Simulation summary

hybrid DFT (HSE06) gives NO3Br (bromine mononitrate) in P2_12_12_1 a calculated least direct gap of 3.69 eV. DFT (r2SCAN) predicts that a Pt2OsTh3(101) slab in Pnma has a work function of 3.44 eV. DFT (r2SCAN) predicts that Cd5Ag5La2 in Pmmm has a volume of 22.5 Å³ per atom. r²SCAN+rVV10 gives KBa2O in Cmme a volume of 55.5 Å³ per atom. DFT (r2SCAN) gives cinnabar-type mercury(II) selenide a magnetic moment of 0.00 μB per atom. hybrid DFT (HSE06) predicts that Cu2MgP2O8 in P2_1/c has a calculated least direct gap of 3.97 eV, a density of 3.58 g/cm³ and an energy above competing phases of -11 meV/atom. HSE06+D3 predicts that LaSI (lanthanum sulfoiodide) in Pbca has a magnetic moment of 0.00 μB per atom. DFT (r2SCAN) gives Ga7Au4Y3 in C2/m a shear modulus of 47 GPa and a Young's modulus of 122 GPa. Boltzmann equation in PET-OMat, on a structure that the potential relaxed and DFT didn't, with Co's mass set to 100 gives CoPt3O6 in Cmmm (temperature: 300, mass of: Co, mass: 100.0) (remark: without scattering by spins) a lattice thermal conductivity along b at 300 K by the Boltzmann equation in a learned potential, with one element's mass changed of 22.32 W/(m K) and a lattice thermal conductivity along c at 300 K by the Boltzmann equation in a learned potential, with one element's mass changed of 41.49 W/(m K). r²SCAN+rVV10 predicts that Ga4MnCdSe8 in P-4 has a shear modulus of 22 GPa and a Young's modulus of 55 GPa. r²SCAN+rVV10 predicts that an In2MgSr(210) slab in Pnma has a surface energy of 0.77 J/m². hybrid DFT (HSE06) predicts that AlCa3N3 in P6_3/m has a calculated band gap of 1.76 eV.